{"formula": "Ru(0001), with a quarter layer of O in hcp hollows (2×2)", "case": "MoF6 adsorbed, 1.01 nm² cell", "xc": "rev-vdW-DF2//r²SCAN+rVV10", "remark": "not checked against measurements", "molecular adsorption energy (negative if bound) [eV]": -0.66}
{"formula": "a-SiO2 with an OH site density of 4.1 sites/nm²", "case": "TaCl5 adsorbed on a full inhibitor layer of (dimethylamino)trimethylsilane (bound by SiMe3(NMe2) + H* → SiC3H9* + C2H7N; 2.8 per nm²), simulation cell cross-section 1.45 nm²", "xc": "rev-vdW-DF2//r²SCAN+rVV10", "remark": "not checked against measurements; one patch of a glass that a learned potential made; the slab has a lower form", "molecular adsorption energy (negative if bound) [eV]": -0.48}
{"formula": "AlN(0001), with NH2 on three in four of the top Al atoms and NH3 on the rest", "case": "dicarbonyl(methylcyclopentadienyl)(nitrosyl)molybdenum adsorbed, 1.00 nm² cell", "xc": "rev-vdW-DF2//r²SCAN+rVV10", "remark": "not checked against measurements; the polar slab has an unscreened field", "molecular adsorption energy (negative if bound) [eV]": -0.59}
{"formula": "a-TiO2 with an OH site density of 4.1 sites/nm²", "case": "tricarbonyl(2,3-dimethylbutadiene)ruthenium adsorbed, simulation cell cross-section 1.46 nm²", "xc": "r²SCAN+rVV10", "remark": "not checked against measurements; one patch of a glass that a learned potential made", "molecular adsorption energy (negative if bound) [eV]": -1.01}
{"formula": "bare TiN(100)", "case": "MoCl5 adsorbed on a full inhibitor layer of acetic acid (bound by AcOH → C2H3O2* + ½ H2; 5.6 per nm²), 1.78 nm² cell", "xc": "r²SCAN+rVV10", "remark": "not checked against measurements; the adsorbed precursor is ionized, so this holds only at about one per cell", "molecular adsorption energy (negative if bound) [eV]": -2.05}
{"formula": "amorphous WO3 with an OH density of 4.1 nm⁻², as a model of native W oxide", "case": "MoCl5 adsorbed, simulation cell cross-section 1.46 nm²", "xc": "rev-vdW-DF2//r²SCAN+rVV10", "remark": "not checked against measurements; one patch of a glass that a learned potential made", "molecular adsorption energy (negative if bound) [eV]": -1.20}
{"formula": "a-Ta2O5 with an OH site density of 4.7 sites/nm²", "case": "H2 adsorbed on a full inhibitor layer of bis(dimethylamino)dimethylsilane (bound by SiMe2(NMe2)2 + H* → SiC4H12N* + C2H7N; 3.1 per nm²), simulation cell cross-section 1.27 nm²", "xc": "rev-vdW-DF2//r²SCAN+rVV10", "remark": "r2SCAN+rVV10 missed its lab check on layers' densities and losses; one patch of a glass that a learned potential made; the slab has a lower form", "molecular adsorption energy (negative if bound) [eV]": -0.04}
{"formula": "bare Mo(110)", "case": "butanoic acid adsorbed, 1.12 nm² cell", "xc": "r²SCAN+rVV10", "molecular adsorption energy (negative if bound) [eV]": -2.06}
{"formula": "a-Al2O3 with an OH site density of 7.2 sites/nm²", "case": "MoO2Br2 adsorbed on a full inhibitor layer of (dimethylamino)trimethylsilane (bound by SiMe3(NMe2) + H* → SiC3H9* + C2H7N; 2.7 per nm²), less one molecule per cell,, simulation cell cross-section 1.11 nm²", "xc": "r²SCAN+rVV10", "remark": "not checked against measurements; one patch of a glass that a learned potential made; the slab has a lower form", "molecular adsorption energy (negative if bound) [eV]": -1.42}
{"formula": "W(110) (clean surface)", "case": "Hf(NO3)4 adsorbed on a full inhibitor layer of acetic acid (bound by AcOH → C2H3O2* + ½ H2; 7.4 per nm²), simulation cell cross-section 1.48 nm²", "xc": "r²SCAN+rVV10", "remark": "not checked against measurements; the adsorbed precursor is ionized, so this holds only at about one per cell", "molecular adsorption energy (negative if bound) [eV]": -0.93}
{"formula": "amorphous Si3N4 with 4.3 NH2 and 4.3 NH per nm², carrying the product of N-H* + Ru(EtCp)2 → N-Ru(EtCp)* + EtCpH", "case": "H2 adsorbed, simulation cell cross-section 1.16 nm²", "xc": "rev-vdW-DF2//r²SCAN+rVV10", "remark": "not checked against measurements; one patch of a glass that a learned potential made; the precursor's own reaction is doubtful; the slab has a lower form", "molecular adsorption energy (negative if bound) [eV]": -0.09}
{"formula": "bare Co(0001)", "case": "tetrakis(dimethylamido)hafnium adsorbed on a full inhibitor layer of aniline (bound by aniline → C6H6N* + ½ H2; 2.0 per nm²), 1.47 nm² cell", "xc": "rev-vdW-DF2//r²SCAN+rVV10", "remark": "not checked against measurements; the inhibitors move aside, over an unknown barrier", "molecular adsorption energy (negative if bound) [eV]": -0.97}
{"formula": "a-HfO2 with an OH site density of 6.7 sites/nm²", "case": "(cyclopentadienyl)tris(dimethylamido)hafnium adsorbed on a full inhibitor layer of butanoic acid (bound by nPrCOOH + OH* → C4H7O2* + H2O; 5.0 per nm²), simulation cell cross-section 1.19 nm²", "xc": "ωB97M-V//r²SCAN+rVV10", "remark": "not checked against measurements; one patch of a glass that a learned potential made", "molecular adsorption energy (negative if bound) [eV]": -0.97}
{"formula": "Cu(111) (clean surface)", "case": "tetraisopropoxohafnium adsorbed on a full inhibitor layer of acetylacetone (enol) (bound by Hacac → C5H7O2* + ½ H2; 2.7 per nm²), less one molecule per cell,, simulation cell cross-section 1.48 nm²", "xc": "rev-vdW-DF2//r²SCAN+rVV10", "remark": "not checked against measurements", "molecular adsorption energy (negative if bound) [eV]": -0.65}
{"formula": "hydroxylated monoclinic ZrO2(-111), with 4.5 bridging OH per nm²", "case": "tricarbonyl(trimethylenemethane)ruthenium adsorbed, 1.33 nm² cell", "xc": "ωB97M-V//r²SCAN+rVV10", "remark": "not checked against measurements", "molecular adsorption energy (negative if bound) [eV]": -0.82}
{"formula": "bare C54-TiSi2(001)", "case": "HfCl4 adsorbed on a full inhibitor layer of 3-hexyne (bound by hexyne → C6H9* + H*; 2.6 per nm²), less one molecule per cell,, 1.57 nm² cell", "xc": "rev-vdW-DF2//r²SCAN+rVV10", "remark": "not checked against measurements; the slab has a lower form", "molecular adsorption energy (negative if bound) [eV]": -3.07}
{"formula": "Si0.5Ge0.5(100)-p(2×2) (bare surface, buckled dimers)", "case": "SiH2Cl2 adsorbed, simulation cell cross-section 1.22 nm²", "xc": "HSE06-D3(BJ)//r²SCAN+rVV10", "remark": "not checked against measurements; a lower, reacted state exists; one random arrangement of the alloy", "molecular adsorption energy (negative if bound) [eV]": -0.63}
{"formula": "Si(100)-(2×1), with one H on each dimer atom", "case": "(benzene)(1,3-cyclohexadiene)ruthenium adsorbed, 1.18 nm² cell", "xc": "ωB97M-V//r²SCAN+rVV10", "remark": "not checked against measurements", "molecular adsorption energy (negative if bound) [eV]": -0.71}